| formula | symmetry | case | functional | remark | result |
|---|---|---|---|---|---|
| (001) Na₄Fe₂O₅ surface | P2₁/c | top layer 2 Na, then 2 O | r²SCAN+U | - | surface energy σ 0.58 J m-2 |
| Rb₂CdP₂O₇ | P2₁/c | neutral cadmium monovacancy, Cd-rich growth conditions | r²SCAN | - | E_form 6.40 eV |
| Y₂Mo₄O₁₅ | P2₁/c | carbon atom occupying an oxygen lattice site, 4e site (0.26, 0.64, 0.38) | r²SCAN with HSE06 band edges | further charges may be stable | E(2+/4+) - E_VBM 2.23 eV; E_CBM - E(2+/4+) 2.57 eV; E(+/2+) - E_VBM 2.83 eV; E_CBM - E(+/2+) 1.97 eV; E(0/+) - E_VBM 3.22 eV; E_CBM - E(0/+) 1.58 eV |
| wurtzite ZnSe | P63mc | Tb on Zn's site | HSE06 | 4f levels left out | E(0/+) - E_VBM 2.43 eV; E_CBM - E(0/+) 0.02 eV |
| Cs₂I₄O₁₁ | P2₁/c | cesium monovacancy, 4e (0.12, 0.25, 0.06), μ_i from equilibrium with the host's decomposition phases | r²SCAN with HSE06 band edges | - | ΔH_f (E_F = E_VBM + E_g/2) 0.31 eV |
| SrHg₂O₂Cl₂ | P2₁/c | chlorine on the oxygen site, 4e site (0.33, 0.08, 1.0) | HSE06 | - | E(-/+) - E_VBM 2.50 eV; E_CBM - E(-/+) 0.58 eV |
| aluminum nitride | - | gallium atom occupying an aluminum lattice site paired with a carbon atom occupying a nitrogen lattice site | r²SCAN | - | relative energy of the most stable configuration found at 3.08 Å separation (q = -1, closest pair set to zero) 0.28 eV; relative energy of the most stable configuration found at 3.64 Å separation (q = -1, closest pair set to zero) 0.26 eV; relative energy of the most stable configuration found at 4.37 Å separation (q = -1, closest pair set to zero) 0.28 eV |
| LiVO₂(TeO₃) | P2₁2₁2₁ | tellurium on the lithium site, optimal growth conditions for forming the defect | r²SCAN with HSE06 band edges | - | formation energy E_f of the defect with charge +5 for a Fermi level at the top of the valence band -7.79 eV; formation energy E_f of the defect with charge +4 for a Fermi level at the top of the valence band -6.27 eV; formation energy E_f of the defect with charge +3 for a Fermi level at the top of the valence band -5.65 eV; formation energy E_f of the defect with charge +2 for a Fermi level at the top of the valence band -3.50 eV; formation energy E_f of the defect with charge 0 for a Fermi level at the top of the valence band 1.99 eV; formation energy E_f of the defect with charge -1 for a Fermi level at the top of the valence band 6.00 eV |